{"formula": "Li4CrTaO6", "sg": "C2, #5", "xc": "r2SCAN+U", "calculated band gap Eg [eV]": 3.5}
{"formula": "NiPdF6", "sg": "Fm-3m", "xc": "r2SCAN+U", "shortest Pd–F distance [Å]": 1.91, "shortest Ni–F distance [Å]": 1.97}
{"formula": "CuCo2(AsO4)2", "sg": "P-1, #2", "xc": "r2SCAN+U", "Pugh's ductility index (B/G)": 2.14, "vl [km/s]": 5.20, "S-wave velocity VS [km/s]": 2.79, "average sound velocity [km/s]": 3.12, "θ_Debye [K]": 405, "lower limit of lattice thermal conductivity [W/(m K)]": 1.1}
{"formula": "Ta2W2O11", "sg": "C2, #5", "xc": "r2SCAN", "Ta 5d orbital occupancy per atom": 2.3, "centroid of the occupied Ta 5d PDOS (E_VBM = 0) [eV]": -3.85, "W 5d orbital occupancy per atom": 3.0, "centroid of the occupied W 5d PDOS (E_VBM = 0) [eV]": -4.76, "O 2p orbital occupancy per atom": 4.8, "centroid of the occupied O 2p PDOS (E_VBM = 0) [eV]": -2.89}
{"formula": "Ge5Te6", "sg": "R-3m, #166", "xc": "r2SCAN+rVV10", "theoretical density [g/cm^3]": 6.31}
{"formula": "C14H15IO4S", "sg": "P-1, #2", "xc": "r2SCAN+rVV10", "shortest C–H distance [Å]": 1.08, "shortest C–O distance [Å]": 1.21, "C–C nearest-neighbor distance [Å]": 1.36, "shortest O–S distance [Å]": 1.50, "shortest C–I distance [Å]": 2.11}
{"formula": "La3SiSb", "sg": "Cmmm, #65", "xc": "r2SCAN+rVV10", "B0 [GPa]": 57}
{"formula": "Mg7(PO4)2(OH)8", "sg": "P21/c", "xc": "r2SCAN", "Pugh's ductility index (B/G)": 1.59, "vl [km/s]": 7.63, "S-wave velocity VS [km/s]": 4.46, "average sound velocity [km/s]": 4.95, "θ_Debye [K]": 713, "lower limit of lattice thermal conductivity [W/(m K)]": 2.2}
{"formula": "SrPtAuIn2", "sg": "P4/nmm, #129", "xc": "r2SCAN", "ρλ along the worst axis [×10⁻¹⁶ Ω m²]": 25.7}
{"formula": "Pd12Cu6Sb", "sg": "R-3, #148", "xc": "r2SCAN", "avg. Bader vol. (Pd) [Å³]": 15.4, "avg. Bader vol. (Cu) [Å³]": 11.5, "avg. Bader vol. (Sb) [Å³]": 15.8}
{"formula": "BaYSi4", "sg": "Pbam, #55", "xc": "r2SCAN", "modulus of elasticity in shear [GPa]": 29.0, "Young's modulus [GPa]": 75.6, "Poisson's ratio": 0.30, "theoretical density [g/cm^3]": 4.09, "bulk modulus B [GPa]": 64.1, "universal anisotropy index A^U": 2.3}
{"formula": "Y2CuIn", "sg": "P4/mmm, #123", "xc": "r2SCAN", "Y 4d orbital occupancy per atom": 2.1, "EF-referenced center of mass of the occupied Y 4d partial DOS [eV]": -1.99, "Cu 3d orbital occupancy per atom": 9.7, "EF-referenced center of mass of the occupied Cu 3d partial DOS [eV]": -3.16, "In 5s orbital occupancy per atom": 1.2, "EF-referenced center of mass of the occupied In 5s partial DOS [eV]": -5.80}
{"formula": "Sr4AgIn12", "sg": "Im-3m, #229", "xc": "r2SCAN", "g(EF) [per eV per atom]": 0.48}
{"formula": "Sr4FeSbO8", "sg": "Cmmm, #65", "xc": "r2SCAN+U", "elastic constant C11 [GPa]": 213, "elastic constant C12 [GPa]": 84.8, "elastic constant C13 [GPa]": 68.1, "elastic constant C22 [GPa]": 240, "elastic constant C23 [GPa]": 89.1, "elastic constant C33 [GPa]": 185}
{"formula": "FeCoPt6", "sg": "P4/mmm, #123", "xc": "r2SCAN", "avg. Bader vol. (Fe) [Å³]": 9.4, "avg. Bader vol. (Co) [Å³]": 9.8, "avg. Bader vol. (Pt) [Å³]": 16.2}
{"formula": "C9H17NO6", "sg": "P21, #4", "xc": "r2SCAN+rVV10", "Pugh's ductility index (B/G)": 2.50, "vl [km/s]": 4.64, "S-wave velocity VS [km/s]": 2.37, "average sound velocity [km/s]": 2.65, "θ_Debye [K]": 401, "lower limit of lattice thermal conductivity [W/(m K)]": 1.3}
{"formula": "K6BrF5", "sg": "C2/m, #12", "xc": "r2SCAN", "enthalpy of formation [eV per atom]": -2.7}
{"formula": "Y4GeBiSe2", "sg": "P2/m, #10", "xc": "r2SCAN+rVV10", "remark": "metallic, and in good metals electrons carry most of the heat", "Pugh's ductility index (B/G)": 1.56, "vl [km/s]": 4.59, "S-wave velocity VS [km/s]": 2.70, "average sound velocity [km/s]": 2.99, "θ_Debye [K]": 300, "lower limit of lattice thermal conductivity [W/(m K)]": 0.63}
{"formula": "C11H16Cl4", "sg": "P21, #4", "xc": "r2SCAN+rVV10", "shortest C–H distance [Å]": 1.09, "C–C nearest-neighbor distance [Å]": 1.33, "shortest C–Cl distance [Å]": 1.78}
{"formula": "YV2Fe5Co5", "sg": "Imm2, #44", "xc": "r2SCAN", "g(EF) [per eV per atom]": 0.84}
{"formula": "Nb2FeB2", "sg": "P4/mbm, #127", "xc": "r2SCAN", "Nb 4d PDOS at EF (states/eV/Nb atom)": 0.43, "Fe 3d PDOS at EF (states/eV/Fe atom)": 0.45, "B 2p PDOS at EF (states/eV/B atom)": 0.098}
{"formula": "GdCuGe", "sg": "P63/mmc, #194", "case": "Gd-155 Mossbauer data", "xc": "r2SCAN", "gadolinium isomer shift δIS (rel. to source in SmPd3 matrix) [mm/s]": 0.51, "Gd quadrupole coupling constant [mm/s]": -0.99, "Vzz at the Gd nucleus [×10²¹ V/m²]": -2.24, "Gd-site field-gradient asymmetry parameter": 0.00}
{"formula": "beta-LaSc3(BO3)4", "xc": "r2SCAN", "avg. Bader vol. (La) [Å³]": 18.6, "avg. Bader vol. (Sc) [Å³]": 8.4, "avg. Bader vol. (B) [Å³]": 1.5, "avg. Bader vol. (O) [Å³]": 14.4}
{"formula": "La5Au2Sb", "sg": "I4/mcm, #140", "xc": "r2SCAN", "La 5d orbital occupancy per atom": 2.2, "EF-referenced center of mass of the occupied La 5d partial DOS [eV]": -1.74, "La 4f orbital occupancy per atom": 0.1, "EF-referenced center of mass of the occupied La 4f partial DOS [eV]": -1.57, "Au 5d orbital occupancy per atom": 9.5, "EF-referenced center of mass of the occupied Au 5d partial DOS [eV]": -5.00}
{"formula": "Cs5RbF6", "sg": "C2/m, #12", "xc": "r2SCAN", "energy separation between the two highest valence bands [eV]": 0.00}
{"formula": "RbTiVS4", "sg": "Cm, #8", "xc": "r2SCAN", "energy separation to the next valence band of the same spin [eV]": 0.02}
{"formula": "YbAgF4", "sg": "I4/mcm, #140", "xc": "r2SCAN shifted to the HSE06 gap", "long-wavelength index of refraction": 1.66, "optical permittivity ε_opt": 2.74, "refractive index n (λ = 589 nm)": 1.70, "Δn (long-wavelength limit)": 0.083, "birefringence at 589 nm": 0.115, "Abbe coefficient": 15}
{"formula": "Sc4Ni3Ga16", "sg": "P4/mmm, #123", "xc": "r2SCAN", "enthalpy of formation [eV per atom]": -0.5}
{"formula": "Sr3Rh2Pd2As4", "sg": "P-3m1, #164", "xc": "r2SCAN", "Rh 4d orbital occupancy per atom": 8.4, "EF-referenced center of mass of the occupied Rh 4d partial DOS [eV]": -2.50, "Pd 4d orbital occupancy per atom": 9.4, "EF-referenced center of mass of the occupied Pd 4d partial DOS [eV]": -3.10, "As 4s orbital occupancy per atom": 1.7, "EF-referenced center of mass of the occupied As 4s partial DOS [eV]": -11.23}
{"formula": "Rb2CoI5", "sg": "I4mm, #107", "xc": "r2SCAN+U+rVV10", "total DOS at the Fermi energy calculated with SOC [per eV per atom]": 0.13}
{"formula": "Mn2HfSnO6", "sg": "R3, #146", "xc": "r2SCAN+U", "enthalpy of formation [eV per atom]": -2.5}
{"formula": "LiMg2MnO4", "sg": "I-4m2", "xc": "HSE06", "calculated spin-resolved band gap (one channel) [eV]": 4.86}